Mn₄GaGe₃ [R3], +2.4% biaxial strain in the (10-10) plane by MACE-MPA-0 (machine-learned potential) => E_strained − E_unstrained 10.10 meV atom⁻¹, ⟨σ_∥⟩ (tension positive) 4.709 GPa
PbSn₄Se₅ [C2/m], +2.4% biaxial strain in the (001) plane by DFT-PBEsol => E_strained − E_unstrained 9.524 meV atom⁻¹, ⟨σ_∥⟩ (tension positive) 2.337 GPa
ZrSiO₄ (zirconium silicate) [I4₁/amd], -1% biaxial strain in the (110) plane by rigid-ion Morse (force field) => E_strained − E_unstrained 2.482 meV atom⁻¹, ⟨σ_∥⟩ (tension positive) -3.688 GPa
B₅PAs₃Sb [R3m], +3% biaxial strain in the (10-10) plane, other dimensions held by GFN1-xTB (tight binding) => E_strained − E_unstrained 27.05 meV atom⁻¹, ⟨σ_∥⟩ (tension positive) 9.942 GPa
W2Ru3Ni [Cm], -2.4% biaxial strain in the (100) plane by PET-MAD-S 1.6 (machine-learned potential) => E_strained − E_unstrained 15.24 meV atom⁻¹, ⟨σ_∥⟩ (tension positive) -5.249 GPa
ScAg₂O₄ [I4₁/a], -0.75% uniaxial strain along [001] by DFT-r2SCAN => E_strained − E_unstrained 0.423 meV atom⁻¹, uniaxial stress (tension positive) -1.510 GPa
Pb₆S₂SeTe₃ [C2/m], +1.5% biaxial strain in the (001) plane, other dimensions held by SevenNet-0 (machine-learned potential) => E_strained − E_unstrained 3.882 meV atom⁻¹, ⟨σ_∥⟩ (tension positive) 1.290 GPa
ZrMo₂O₈ (zirconium molybdate) [P-3m1], +2% uniaxial strain along [11-20], other dimensions held by rev-vdW-DF2 => E_strained − E_unstrained 1.832 meV atom⁻¹, uniaxial stress (tension positive) 2.237 GPa
4H-germanium, +1% uniaxial strain along [0001] by DFT-PBEsol => E_strained − E_unstrained 1.031 meV atom⁻¹, uniaxial stress (tension positive) 1.411 GPa
ZnIn₄P₄Se [R3m], +2.4% biaxial strain in the (0001) plane by DFT-HSE06 => E_strained − E_unstrained 12.57 meV atom⁻¹, ⟨σ_∥⟩ (tension positive) 3.220 GPa
Cs₂CuBrCl₆ [I4/mmm], +1.5% shear strain between [001] and [100] by DFT-PBEsol => E_strained − E_unstrained 0.105 meV atom⁻¹, shear stress τ 0.073 GPa
Li3In2 [R-3m], +1% biaxial strain in the (0001) plane by PET-OMat-S (machine-learned potential) => E_strained − E_unstrained 1.061 meV atom⁻¹, ⟨σ_∥⟩ (tension positive) 0.862 GPa
TaPb₂ [Fddd], +1% uniaxial strain along [010] by PET-OMat-S (machine-learned potential) => E_strained − E_unstrained 0.892 meV atom⁻¹, uniaxial stress (tension positive) 1.145 GPa
Sc₂GeO₅ [C2/c], +1% uniaxial strain along [010] by DFT-r2SCAN => E_strained − E_unstrained 0.741 meV atom⁻¹, uniaxial stress (tension positive) 1.877 GPa
La2BiTe [Cmme], -0.75% biaxial strain in the (001) plane by PET-OMat-S (machine-learned potential) => E_strained − E_unstrained 1.006 meV atom⁻¹, ⟨σ_∥⟩ (tension positive) -0.622 GPa
GaAlS₃ [Cmc2₁], -0.75% biaxial strain in the (010) plane by rev-vdW-DF2 => E_strained − E_unstrained 1.365 meV atom⁻¹, ⟨σ_∥⟩ (tension positive) -1.375 GPa